Simulation summary

- amorphous In-Ga-Zn-O (In:Ga:Zn = 4:2:3), O atom (bonded to 2 In and 1 Ga at 1.84 to 2.17 Å), no defects, quench #6: r²SCAN with semicore states (remark: such values missed their lab check; a learned potential made the glass) ¹⁷O quadrupole coupling constant (C_Q) -3.63 MHz
- step c-[C(CH3)(SiI2)CHCHCHCH](ad) → c-[C(CH3)(SiI)CHCHCHCH](ad) + I(ad) on the Si-terminated (011) facet of PtSi (b < a < c): r²SCAN+rVV10//rev-vdW-DF2 (remark: the same calculation in rev-vdW-DF2 missed its lab check; the saddle has no imaginary mode on a rigid slab) activation energy (Ea) relative to the adsorbed reactant state 0.57 eV
- beta-Ga2O3, chromium at the gallium position, charge +1, spin 1, on the Ga site with 6 O at a mean 2.00 Å, about Cs symmetry, nucleus: Cr with 6 O at 1.85 to 2.02 Å, part of the defect and with the most spin: DD-PBE0 on HSE06 geometries site spin magnetisation (Voronoi-cell integration) 2.013 electrons
- dissociation of [Mn(NH3)(H2O)6]²⁺ into [Mn(NH3)(OH)(H2O)4]⁺, H2O and H⁺ in water: PBE0-D3(BJ)/SMD//B3LYP-D4 with no outer waters and a literature proton hydration energy (remark: the same calculation in ωB97M-V/SMD missed its lab check; the method's mean absolute error on like measurements is 4.1 log units) pKa (25 °C) 7.4
- diamond cubic Si, carbon interstitial defect neighboring an oxygen interstitial defect, charge +1, Cs symmetry, atom: the defect's O, with 3 Si as neighbours: r²SCAN on-site force constant along the stiffest axis (all other atoms fixed) 28.1 eV/Å², on-site IFC (intermediate axis, other atoms fixed) 12.0 eV/Å², smallest eigenvalue of the on-site force-constant matrix with all other atoms held fixed 4.38 eV/Å²
- LiNbO3-type TaLiO3, sodium interstitial defect, at the chemical-potential limit giving the lowest formation energy, Δμ(Na) = -1.03 eV (elemental reference): r²SCAN with HSE06 band edges (remark: a lower state may be missing; not checked against measurements) defect formation energy of the 0 charge state for EF at the valence band edge 1.98 eV
- initially unpassivated copper (111) surface with chlorine adsorbed to an areal density of 4.6 atoms/nm², reaction Cl(g) → Cl(surface), simulation cell with a 0.66 nm² cross-section parallel to the surface: rev-vdW-DF2//r²SCAN+rVV10 (remark: r2SCAN+rVV10 missed its lab check) average reaction energy from zero to this coverage -3.36 eV
- reaction Ta(CH3O)5(g) + 2 SiH4(g) → TaSi2(s) + 5 CO(g) + 23/2 H2(g): r²SCAN+rVV10//rev-vdW-DF2 (remark: this method missed its lab check, putting depositions too far uphill) electronic energy change of the reaction, ΔE 11.14 eV, ΔG_rxn (200 °C, each gas at 1 bar) 1.10 eV, ΔG_rxn (300 °C, each gas at 1 bar) -0.58 eV, ΔG_rxn (400 °C, each gas at 1 bar) -2.28 eV
- free-standing α-Al2O3(11-20) slab (corundum, R-3c) with 10 cation layers, clean slab, indexed to a 4.8 × 4.8 × 13.0 Å bulk cell: r²SCAN+rVV10 (remark: not checked against measurements) mean d(M–O_2c) at the surface 1.72 angstrom, Bader partial charge averaged over surface oxygen atoms bridging 2 cations -1.62 e, mean d(M–O_3c) at the surface 1.84 angstrom, Bader partial charge averaged over surface oxygen atoms bridging 3 cations -1.65 e, mean d(M–O_4c) at the surface 1.96 angstrom, Bader partial charge averaged over surface oxygen atoms bridging 4 cations -1.68 e
- tetragonal (P42/nmc) ZrO2 with Ba on 3.12% of the cation sites and Nb on 6.25% of the cation sites, stress-free, one quasi-random Zr29Nb2BaO64 cell: HSE06 (remark: not checked against measurements; the tetragonal cell is distorted, and is tetragonal only on average) pseudocubic short-axis length 5.098 angstrom, intermediate pseudocubic lattice parameter 5.108 angstrom, longest pseudocubic lattice parameter 5.246 angstrom
- elementary step HCOOH* → HCOO* + H* over Mo(110) in the presence of 1.7 adsorbed PhEt molecules per nm², 1.75 nm² cell, PhEt: ethylbenzene: rev-vdW-DF2 (remark: this method missed its lab check on clean surfaces' barriers; the search may have missed a lower arrangement of the layer) activation energy (Ea) relative to the adsorbed reactant state 0.56 eV, reverse activation barrier from the separately adsorbed products 1.79 eV
- adsorbate-free (111) surface of CoSi2 with Si/Co/Si as its top three atomic layers, surface Si atom (bonded to 3 Co and 3 Si, and to Br of the adsorbate; level with the adsorbate-free surface's top heavy atom; one of 2 alike) beside reacted Br2 (split into 2 × Br (on Co and Si)), adsorbate coverage of 0.91 per nm²: RPBE ΔSCF on r²SCAN+rVV10 geometries (remark: its lab check passed, but had no case like this; other products may be lower) binding energy Eb of the silicon 2p3/2 level with respect to the Fermi energy after calibration to one experimental line 99.43 eV, EB(Si 2p3/2) − EB(substrate Si 2p3/2) -0.07 eV
- Zn(C2H5)F adsorbed on Ru(0001): rev-vdW-DF2 change in zero-point energy upon adsorption -0.03 eV, net Bader charge of the adsorbate -0.23 e, ΔΦ_ads at an area of 1.02 nm² per adsorbate -0.26 eV, upper end of the adsorbate's harmonic vibrational spectrum 3007 1/cm
- 4H-SiC, phosphorus at the silicon position neighboring a fluorine interstitial defect, ground-state configuration in each charge state: r²SCAN (remark: the pair may not be bound; not checked against measurements) lowest eigenvalue of the elastic dipole tensor in charge state +2, with the Fermi level at the VBM (positive for lattice expansion) 5.5 eV, median eigenvalue of Pij for q = +2 and EF = Ev (positive = lattice expansion) 5.7 eV, highest principal component of the elastic dipole tensor, P_max (charge state +2, Fermi level at the valence band maximum, positive for expansion of the host) 22.4 eV
- the gas-phase dissociative ionization e⁻ + RuOCl → RuCl⁺ + O + 2 e⁻: PBE0-D3(BJ)//ωB97X-D3(BJ) (remark: not checked against measurements; a ground state's spin is unsure) thermochemical threshold Eth(0 K) 12.73 eV
- Pb3CdZr5 (space group P6_3/mcm, hexagonal): r²SCAN unit-cell edge length a 8.874 angstrom, cell length c 6.002 angstrom
- L10 PtZn (space group P4/mmm): RPBE + Boltzmann transport with electron-phonon scattering (remark: the same calculation in r2SCAN missed its lab check on Hall coefficients for a constant mean free path) normal Hall coefficient at 295 K (low field along a, negative for n-type conduction) -0.062 ×10⁻¹⁰ m³/C, ordinary Hall resistivity per unit field ρH/B at 295 K for weak B along c (negative for electron-like conduction) 1.93 ×10⁻¹⁰ m³/C, orientation-averaged normal Hall coefficient at 295 K (low field, negative for n-type conduction) 0.603 ×10⁻¹⁰ m³/C, phonon-limited μH at 295 K (from directional averages) 17 cm²/(V s)
- gas-phase reaction HfCp(OH)3 → HfCp(OH)2 + OH: PBE0-D3(BJ) d_reactant(Hf-O), leaving ligand 1.937 angstrom, total WMBO to the leaving ligand 0.99, relaxed stretching force constant of the bond being broken 283 N/m, total Bader charge of the departing ligand in the reactant complex -0.68 e, ΔE_elec for dissociation into unrelaxed fragments 541 kJ mol⁻¹
- the gas-phase dissociative ionization e⁻ + AlMe(nPr) → AlMe + nPr⁺ (rearranged) + 2 e⁻: r²SCAN-D4//ωB97X-D3(BJ) (remark: not checked against measurements) thermochemical threshold Eth(0 K) 9.00 eV
- periodic (111) heterostructure of alternating SrTiO3 and SrHfO3 perovskite layers, 2 and 2 cation planes in turn, stress-free, space group Pc, pseudocubic axes a ≤ b ≤ c, single domain at 0 K and fixed strain: PBEsol (remark: the same calculation in r2SCAN+rVV10 missed its lab check; omits the quantum motion that keeps real SrTiO3 non-polar) ⟨εs⟩ 117, total (electronic + ionic) out-of-plane dielectric constant 70.2, static κ along the a axis 110, εb(0) 120, static relative permittivity along the c axis 120
- P21/c Hf0.5Zr0.5O2 co-doped with 3.12% Ga on the cation sublattice and 1.56% F on the anion sublattice, 0 GPa, Zr16Hf15GaO63F quasirandom supercell, single configuration: r²SCAN+rVV10 effective coordination number of O 3.4, d_mean(O), bond length 2.128 angstrom, effective coordination number of F 2.9, d_mean(F), bond length 2.231 angstrom
- aqueous conversion of [MoOCl2(OH)2(H2O)]⁻ (distorted octahedral, doublet) to [MoOCl2(OH)2]⁻ (trigonal bipyramidal, doublet), stoichiometry completed with H₂O(l): LC-ωPBE-D3(BJ)/SMD//B3LYP-D4 with no outer waters (remark: not checked against measurements) standard free energy change ΔG° at 25 °C -7.7 kJ mol⁻¹
- clean (010) face of orthorhombic NiSi (Pnma, shortest axis b), surface Si atom (bonded to 4 Ni and Si, and to O of the adsorbate; 0.1 Å above the adsorbate-free surface's top heavy atom) beside intact adsorbed O2, adsorbate coverage of 0.89 per nm²: r²SCAN ΔSCF on r²SCAN+rVV10 geometries (remark: its lab check passed, but had no case like this; the thin slab distorts; the surface is metastable, as it has a lower form; at best metastable, as a reacted form is lower) binding energy Eb of the silicon 2p3/2 level with respect to the Fermi energy after calibration to one experimental line 99.68 eV, EB(Si 2p3/2) − EB(substrate Si 2p3/2) 0.12 eV, Si 2p3/2 CLS in the initial-state approximation, relative to the substrate peak -0.07 eV, final-state relaxation term in BE(Si 2p3/2) − BE(substrate Si 2p3/2) 0.19 eV
- WF6 adsorbed on bare W(110), coverage 0.88 per nm², reacted: split into WF5 (on W) and F (on W), 1 W-F bond opened: rev-vdW-DF2 (remark: the same calculation in r2SCAN+rVV10 missed its lab check; other products may be lower) reactive adsorption energy relative to the gas-phase molecule (negative = exothermic) -3.10 eV